First-principles data

crystal, symmetry, system, method, slab thickness between the outermost non-H nuclei [Å], minimum pair distance r_min (H atoms omitted) [Å]
diamond-cubic Ge, Fd-3m, "(001) surface, 4.3 Å film, hydrogen-capped", PBE, 2.782, 2.468
ordered Si0.5Sn0.5, P6_3mc, "(10-10)-oriented surface, H-terminated 7.4 Å slab", PBE, 4.856, 2.606
zinc-blende Sn0.5Ge0.5, -, "(110)-oriented surface, H-terminated 8.8 Å slab", PBE, 6.485, 2.657
Sn2GeSi, P3m1, "(11-20) surface, 6.4 Å film, hydrogen-capped", PBE, 4.601, 2.443
ordered Sn0.25Si0.25Ge0.5, Pmn2_1, "(100)-oriented surface, H-terminated 8.2 Å slab", PBEsol, 6.300, 2.383
hexagonal diamond Si, -, "(10-10)-oriented surface, H-terminated 13.3 Å slab", PBE, 11.05, 2.355
SnSi2Ge3, I-4m2, "(100)-oriented surface, H-terminated 4.1 Å slab", PBE, 2.147, 2.395
SnGeSi, Cm, "(010) surface, 4.2 Å film, hydrogen-capped", PBE, 2.279, 2.355
ordered Si0.5Ge0.25Sn0.25, P3m1, "(11-20)-oriented surface, H-terminated 6.1 Å slab", PBEsol, 4.289, 2.355
diamond cubic Sn, -, "(001)-oriented surface, H-terminated 8.2 Å slab", PBEsol, 6.415, 2.806
GeSi2, C2/m, "(001) surface, 4.5 Å film, hydrogen-capped", PBE, 3.558, 2.355
ordered Sn0.25Si0.75, P3m1, "(11-20)-oriented surface, H-terminated 4.0 Å slab", PBEsol, 2.127, 2.342